| Formula | Method | Remark | Elevation of the sodium atom above the sheet's outer plane of atoms with charge 0 [Å] | Bader charge of the Na atom in charge state 0 [e] | N_↑ − N_↓ (q = -1) [Bohr magnetons] | Shortest Na–Se interatomic distance at charge -1 [Å] | Elevation of the sodium atom above the sheet's outer plane of atoms with charge -1 [Å] | Bader charge of the Na atom in charge state -1 [e] |
|---|---|---|---|---|---|---|---|---|
| Na adatom on a freestanding 1T-phase PtSe₂ monolayer | DFT-HSE06 | such sites, shapes and spins missed their lab check | 2.06 | 0.85 | 0.0 | 2.88 | 2.02 | 0.80 |